Computed values

r2SCAN+D3(BJ) predicts that B1 AlSb has a near-Fermi-level density of states (DOS, window half-width ≈ 0.2 eV) of 0.547 states/eV per atom and a mean magnitude of the group velocity on the Fermi surface of 8.667 10⁵ m/s.
PBE predicts that In2CeAs2 (P-3m1, no. 164) (constrained to the Li2CeAs2 lattice) has a near-Fermi-level density of states (DOS, window half-width ≈ 0.2 eV) of 1.046 states/eV per atom.
WC gives B2 AlRu (constrained to the TiRu lattice) a near-Fermi-level density of states (DOS, window half-width ≈ 0.2 eV) of 0.870 states/eV per atom and a mean magnitude of the group velocity on the Fermi surface of 5.159 10⁵ m/s.
PBEsol gives RuCrCN (P63mc) a near-Fermi-level density of states (DOS, window half-width ≈ 0.2 eV) of 0.678 states/eV per atom.
r2SCAN predicts that HfSn2 (P6222) (+2.4% biaxial strain in the (0001) plane) has a near-Fermi-level density of states (DOS, window half-width ≈ 0.2 eV) of 0.412 states/eV per atom and an avg. in-plane stress (+ = tension) of 4.806 GPa.
PBE gives ordered CGe0.5Si0.5 (C2/m, no. 12) (at 3 GPa) a near-Fermi-level density of states (DOS, window half-width ≈ 0.2 eV) of 0.155 states/eV per atom.
LDA predicts that TaNbSe5 (Pm, no. 6) has a near-Fermi-level density of states (DOS, window half-width ≈ 0.2 eV) of 0.614 states/eV per atom.
LDA gives TiAs (Fm-3m, no. 225) a near-Fermi-level density of states (DOS, window half-width ≈ 0.2 eV) of 0.725 states/eV per atom, a mean magnitude of the group velocity on the Fermi surface of 4.574 10⁵ m/s, a G_VRH of 73.50 GPa, a Hill-averaged Young's modulus of 186.9 GPa, a single-crystal elastic constant C11 of 330.7 GPa and a single-crystal elastic constant C12 of 39.45 GPa.
LAK predicts that MoP (I41md, no. 109) has a near-Fermi-level density of states (DOS, window half-width ≈ 0.2 eV) of 0.548 states/eV per atom and a mean magnitude of the group velocity on the Fermi surface of 4.302 10⁵ m/s.
rev-vdW-DF2 gives Ga2SbBr (P-6m2, no. 187) (constrained to the Ga2SbCl lattice) a near-Fermi-level density of states (DOS, window half-width ≈ 0.2 eV) of 0.242 states/eV per atom.
LDA predicts that ordered Ta0.5Nb0.5Al3 (Cmmm, no. 65) has a near-Fermi-level density of states (DOS, window half-width ≈ 0.2 eV) of 0.137 states/eV per atom.
PBEsol predicts that ordered Hf0.25Ti0.75N (R-3m, no. 166) (uniaxial strain ε = +1% along [0001]) has a near-Fermi-level density of states (DOS, window half-width ≈ 0.2 eV) of 0.368 states/eV per atom, an elastic strain energy of 1.183 meV per atom and a uniaxial tensile stress (negative in compression) of 4.020 GPa.
optB88-vdW gives Sr2ZrNbO6 (P4/mmm, no. 123) a near-Fermi-level density of states (DOS, window half-width ≈ 0.2 eV) of 0.233 states/eV per atom.
PBEsol gives ScNbGa2 (P4/mmm, no. 123) a near-Fermi-level density of states (DOS, window half-width ≈ 0.2 eV) of 0.683 states/eV per atom and a mean magnitude of the group velocity on the Fermi surface of 2.915 10⁵ m/s.
LDA (VWN) predicts that WGeO4 (P4/mmm) has a near-Fermi-level density of states (DOS, window half-width ≈ 0.2 eV) of 0.524 states/eV per atom.
PBEsol gives SrZn2Sb2 (P-3m1) a near-Fermi-level density of states (DOS, window half-width ≈ 0.2 eV) of 0.042 states/eV per atom.
PBEsol gives HfTi3Si4 (Pm) (-1.5% uniaxial strain along [100]) a near-Fermi-level density of states (DOS, window half-width ≈ 0.2 eV) of 0.279 states/eV per atom, an elastic strain energy of 3.161 meV per atom and a uniaxial tensile stress (negative in compression) of -4.412 GPa.
PBEsol gives Hf2WTi2C5 (R3m, no. 160) (uniaxial strain ε = +2.25% along [1-100]) a near-Fermi-level density of states (DOS, window half-width ≈ 0.2 eV) of 0.247 states/eV per atom, an elastic strain energy of 7.908 meV per atom and a uniaxial tensile stress (negative in compression) of 10.39 GPa.
revPBE predicts that V6OsGe (Pm-3) has a near-Fermi-level density of states (DOS, window half-width ≈ 0.2 eV) of 0.856 states/eV per atom.
r2SCAN+rVV10 gives ReSTe (P-6m2, no. 187) (at 6 GPa) a near-Fermi-level density of states (DOS, window half-width ≈ 0.2 eV) of 0.587 states/eV per atom, a spin polarization near EF of 26.70 % and a maximum local spin moment of 0.723 μ_B.
PBEsol predicts that SrGa2In2 (Imm2) (-0.8% biaxial strain in the (010) plane) has a near-Fermi-level density of states (DOS, window half-width ≈ 0.2 eV) of 0.315 states/eV per atom.
LAK predicts that CaZn2NSb (Pmmm, no. 47) has a near-Fermi-level density of states (DOS, window half-width ≈ 0.2 eV) of 0.242 states/eV per atom.
r2SCAN gives GeSi6C (Pm, no. 6) a near-Fermi-level density of states (DOS, window half-width ≈ 0.2 eV) of 0.065 states/eV per atom.
r2SCAN predicts that BaCuRuAs2 (I-4m2) has a near-Fermi-level density of states (DOS, window half-width ≈ 0.2 eV) of 0.664 states/eV per atom.
PBE+D3(BJ) predicts that GeSi3C3Sn (Pm) (-0.8% biaxial strain in the (010) plane) has a near-Fermi-level density of states (DOS, window half-width ≈ 0.2 eV) of 0.081 states/eV per atom.
PW91 gives Pt2Si (P-62m, no. 189) (biaxial ε∥ = -2.4%, (0001) plane) a near-Fermi-level density of states (DOS, window half-width ≈ 0.2 eV) of 0.219 states/eV per atom, an elastic strain energy of 10.87 meV per atom and an avg. in-plane stress (+ = tension) of -5.230 GPa.
WC gives Ti4O5 (I4/m) (at 12 GPa) a near-Fermi-level density of states (DOS, window half-width ≈ 0.2 eV) of 0.414 states/eV per atom.
LDA gives InGa (Aem2) (-1.2% uniaxial strain along [001]) a near-Fermi-level density of states (DOS, window half-width ≈ 0.2 eV) of 0.233 states/eV per atom, an elastic strain energy of 0.694 meV per atom and a uniaxial tensile stress (negative in compression) of -0.711 GPa.
vdW-DF2 predicts that Zr2NbN3 (I4/mmm, no. 139) (uniaxial strain ε = +1.5% along [001]) has a near-Fermi-level density of states (DOS, window half-width ≈ 0.2 eV) of 0.409 states/eV per atom.
PBEsol predicts that Nd2O2Se (P-3m1, no. 164) ((0001) biaxial strain, ε∥ = +2%, ε⊥ = 0) has a near-Fermi-level density of states (DOS, window half-width ≈ 0.2 eV) of 5.150 states/eV per atom, a spin polarization near EF of 100 % and a maximum local spin moment of 3.028 μ_B.
revPBE predicts that a freestanding sheet of ZrSnSe4 has a near-Fermi-level density of states (DOS, window half-width ≈ 0.2 eV) of 0.227 states/eV per atom.
LDA predicts that CsB2C6 (Amm2) (+1.6% uniaxial strain along [010], other dimensions held) (remark: doubtful: the k-mesh, or the interpolation on it, may be too coarse) has a near-Fermi-level density of states (DOS, window half-width ≈ 0.2 eV) of 0.239 states/eV per atom.